TiWO₄ (Cmmm, No. 65), ε = +1% along [001], all other strain components zero
functional: DFT-PBEsol
density of states within about 0.2 eV of the Fermi level: 0.601 states/eV per atom
energy relative to the unstrained cell: 1.195 meV/atom
uniaxial stress, positive in tension: 3.964 GPa

Ni₃PtSi₄ (R3, No. 146)
functional: DFT (r2SCAN)
density of states within about 0.2 eV of the Fermi level: 0.348 states/eV per atom

Cu3Au-type Zn₃Mn
functional: DFT-PBEsol
remark: not the ground state
density of states within about 0.2 eV of the Fermi level: 0.539 states/eV per atom
mean Fermi velocity: 4.669 10⁵ m/s
spin polarisation near the Fermi level: -8.94 %
largest spin moment on one atom: 2.471 μB
experiment: Zn3Mn (α): ordered moment = 2.5 μB (for Mn, neutron diffraction)

CdCo₃N (Pm3̄m, No. 221)
functional: DFT-PBE
density of states within about 0.2 eV of the Fermi level: 0.866 states/eV per atom
spin polarisation near the Fermi level: -60.21 %
largest spin moment on one atom: 1.194 μB